O$_3$SrTi [Imma, No. 74], N$_{\mathrm{O}}$ center (5-fold site), 4.17% N; r2SCAN0 (remark: doubtful); calculated largest energy gap near the Fermi level: 2.932 eV [lab value: undoped O3SrTi (perovskite): band gap 3.2 eV (indirect, approximate)]
Rb2NaInI4 [P2/m], Tl substituting for In, 1 in 4; DD-r2SCANH; calculated largest energy gap near the Fermi level: 4.628 eV; calculated HOMO-LUMO gap: 4.628 eV
cubic InN, Ni$_{\mathrm{In}}$ center, 1 in 16; HSE06; calculated largest energy gap near the Fermi level: 0.621 eV; calculated HOMO-LUMO gap: 0.621 eV; cell spin magnetic moment: 3 μ_B; highest spin moment of any atom: 1.879 μ_B [lab value: undoped InN (zincblende, F-43m): band gap 0.61 eV (direct)]
Ca$_3$Se$_4$Sn [Cmmm, No. 65]; r2SCAN; calculated largest energy gap near the Fermi level: 2.066 eV; calculated HOMO-LUMO gap: 2.066 eV
Al$_2$O$_3$ [P2$_1$/c, No. 14], P$_{\mathrm{O}}$ center (site 1 of 3), 4.17% P; PBEsol (remark: doubtful: the moment doesn't fit the electron count, so bands are partly filled on this k-mesh); calculated largest energy gap near the Fermi level: 1.861 eV; calculated HOMO-LUMO gap: 0.000 eV [lab value: undoped Al2O3 (phase not stated): band gap 8.7 eV (approximate value)]
tetragonal O$_3$PbTi [P4mm, No. 99]; HSE06; calculated largest energy gap near the Fermi level: 2.981 eV; calculated HOMO-LUMO gap: 2.981 eV
B$_2$CaH$_{16}$N$_4$ [C2/m, No. 12], Cd$_{\mathrm{B}}$ center, 1 in 6; HSE06+D3(BJ); calculated largest energy gap near the Fermi level: 2.697 eV; calculated HOMO-LUMO gap: 2.344 eV; cell spin magnetic moment: 1 μ_B; highest spin moment of any atom: 0.191 μ_B
Ac$_4$Mg$_2$NNi$_2$O$_{11}$ [P4/mmm, No. 123], middle pair; CAM-B3LYP; calculated largest energy gap near the Fermi level: 2.570 eV; cell spin magnetic moment: 2 μ_B; highest spin moment of any atom: 0.664 μ_B